First-principles data

SrEr2O4 in Pnma; DFT-r2SCAN; minimum Er–O interatomic distance: 2.19 Å; minimum Sr–O interatomic distance: 2.59 Å
B2 iron monosilicide; DFT-r2SCAN; minimum Fe–Si interatomic distance: 2.36 Å
CaMgP₂O₇ (calcium magnesium pyrophosphate) in P-1; DFT-r2SCAN; minimum P–O interatomic distance: 1.50 Å; minimum Mg–O interatomic distance: 2.07 Å; minimum Ca–O interatomic distance: 2.28 Å
LiNb₂O₅ in Cmcm; DFT-r2SCAN; minimum Nb–O interatomic distance: 1.84 Å; minimum Li–O interatomic distance: 1.94 Å
Mg₄CdSe₅ in P3m1; r2SCAN+rVV10; minimum Mg–Se interatomic distance: 2.57 Å; minimum Cd–Se interatomic distance: 2.62 Å
MgFeSiO₄ in Pnma; r2SCAN+U; minimum Si–O interatomic distance: 1.61 Å; minimum Mg–O interatomic distance: 2.06 Å; minimum Fe–O interatomic distance: 2.07 Å
BaSr₂F₆ in I4/mmm; DFT-r2SCAN; minimum Sr–F interatomic distance: 2.53 Å; minimum Ba–F interatomic distance: 2.64 Å
La₄Zr₃O₁₂ in P-1; DFT-r2SCAN; minimum Zr–O interatomic distance: 2.07 Å; minimum La–O interatomic distance: 2.34 Å